t-phase ZrO2 (P42/nmc) with 6.25% Tm (cation-site basis) and 1.56% compensating O vacancies (O-site basis) (stress-free, one quasi-random Zr30Tm2O63 cell) was studied in r2SCAN+rVV10 (remark: not checked against measurements), where its mean optical permittivity equals 5.04.
Within HISS, Al_B in h-boron nitride (net spin 0 μB at charge 0 and 1 μB at charge -1) (remark: one charge is never the lowest (negative U); one vibration describes it poorly; from an extrapolated curve; such values missed their lab check) is found to have a Huang Rhys factor (charge -1, from the geometry of charge 0) of 46.
H2(ads) on surface-fluorinated wurtzite-structure ZnO(10-10) with 11.9 F per 100 Å² (coverage 0.75 per nm², intact) was studied in RPBE-D3//r2SCAN+rVV10 (remark: not checked against measurements; the surface is metastable, as it has a lower form), where its adsorption energy (negative if bound) equals -0.10 eV.
a bilayer of H-MoSTe (S-Mo-Te from the bottom) midway between AbA BcB and AbA CaC stacking (sites lettered from the bottom, anions in capitals) was studied in optB86b-vdW (remark: not checked against measurements; rough, as the gap is nearly or fully closed), where its electrostatic potential step (vacuum above minus below) equals 2566.3 mV.
The recoil ejection of Hf from the surface of initially bare amorphous HfO2, then with 2.5 HCl per nm² added (kick along the outward normal to the Hf atom, which has 5 Hf-O and 2 Hf-Cl bonds to the surface and lies 1.56 Å below the highest atom, 1.19 nm² cell at 0 K, one trajectory after a recoil of 19.06 eV, the departing fragment being the kicked atoms with any ligands that hung on them, less any that have broken away) was studied in r2SCAN molecular dynamics (remark: may be off, as the trajectory didn't conserve energy well; a learned potential made the glass), where its force pulling the departing fragment back (at 11.8 fs) equals 5.33 eV/Å, its force pulling the departing fragment back (at 23.8 fs) equals 5.71 eV/Å, its force pulling the departing fragment back (at 37.3 fs) equals 5.91 eV/Å, its force pulling the departing fragment back (at 52.3 fs) equals 6.97 eV/Å, its force pulling the departing fragment back (at 70.3 fs) equals 6.16 eV/Å and its force pulling the departing fragment back (at 95.8 fs) equals 3.92 eV/Å.
Within r2SCAN meta-GGA, defect complex of C_O and H near the interface of amorphous Al2O3 on amorphous InGaZn4O7 (1.9 Å into the amorphous InGaZn4O7 from interface 1) (remark: one site in one model; shallow levels aren't counted; the passivant doesn't stay bonded at the defect; includes a wider rearrangement of the stack) is found to have a stable charge across the gap of amorphous InGaZn4O7 of 7 e.
Within r2SCAN ΔSCF on r2SCAN+rVV10 geometries, a C atom (in CH3; bonded to 3 H, and to Si of the surface) of reacted ZnMe2 (split into CH3Zn (on Ge) and CH3 (on Si)) on H-terminated Si0.5Ge0.5(100)-(2×1) (one H per dimer atom) (coverage 0.82 per nm²) (remark: its lab check passed, but had no case like this; one random arrangement of the alloy; other products may be lower) is found to have a core-level C 1s binding energy (from the vacuum level of the adsorbate-free surface, calibrated to one measured line) of 288.97 eV.
Within r2SCAN meta-GGA, interstitial boron at the coincidence interface joining Si-terminated NiSi2(111) and Ta-terminated WC-type TaN(0001) (one solute atom per 0.88 nm², matched at 7:12 surface cells, rotated by 10.9°, TaN strained by -1% and -1%) (remark: not checked against measurements; an idealized interface, with no sites tried inside the TaN; the fracture surfaces are metastable; the host has moments that may be an artifact; the conductor would break within itself first; a host atom has crossed to the other face) is found to have a free-surface segregation energy from an interstitial site in bulk NiSi2 (negative if bound) (solute on the TaN fracture surface) of -4.25 eV.
Within r2SCAN meta-GGA, an O atom (bonded to 2 In and 1 Ga; 3.30 Å from the defect) at an O vacancy holding one H (charge -1; as H on metal; the missing O was bonded to 2 In and 1 Ga; nearest metals Ga at 1.9 Å, In at 2.3 Å, In at 2.3 Å, In at 3.3 Å and In at 3.5 Å) in amorphous In-Ga-Zn oxide (In:Ga:Zn = 3:2:1) (remark: such values missed their lab check; a learned potential made the glass; it may ionize in a larger cell; metals trap two of the electrons, and in HSE06 such forms are almost never as stable as charge +1) is found to have a quadrupole coupling C_Q of ¹⁷O of -3.87 MHz and a field-gradient asymmetry η of 0.82.
The band of the Si-O stretch of OH bonded to Hf and Si (one mode per cell) at the reacting site after the step O-HfCl2(OH)* + H2O → O-HfCl(OH)2* + HCl (earlier: HfCl4 binds at O-H and loses Cl as HCl, then H2O replaces the grafted group's Cl with OH, releasing HCl) on α-cristobalite SiO2(101) with 4.9 single silanols per nm² (1.6 nm² cell) was studied in rev-vdW-DF2 (remark: not checked against measurements; the product may have lower forms), where its infrared intensity (per cell, field normal to the surface) equals 21 km/mol.
The recoil ejection of F from the surface of fluorine-modified germanium (100) (starting surface: clean, p(2×2) asymmetric dimers, amount added: 15.6 atoms/nm²) (kick along the outward normal to the F atom, which has 1 F-Ge bond to the surface and is outermost, 1.28 nm² cell at 0 K, one trajectory after a recoil of 6.694 eV) was studied in r2SCAN molecular dynamics, where its magnetic moment within the F's atomic spheres (at 6.74 fs) equals 0.00 μB, its magnetic moment within the F's atomic spheres (at 14.52 fs) equals 0.00 μB, its magnetic moment within the F's atomic spheres (at 23.94 fs) equals 0.38 μB, its magnetic moment within the F's atomic spheres (at 35.11 fs) equals 0.55 μB, its magnetic moment within the F's atomic spheres (at 47.77 fs) equals 0.62 μB and its magnetic moment within the F's atomic spheres (at 63.93 fs) equals 0.64 μB.
Within detailed balance with unit sticking on r2SCAN+rVV10//rev-vdW-DF2, HfCp2Cl2 adsorbed on Hf/N-terminated HfN(100) (remark: the same calculation in rev-vdW-DF2 missed its lab check on binding energies) is found to have a log10 of the desorption rate constant in s⁻¹ (200 °C) of -6.3, a log10 of the desorption rate constant in s⁻¹ (300 °C) of -2.2 and a log10 of the desorption rate constant in s⁻¹ (400 °C) of 0.6.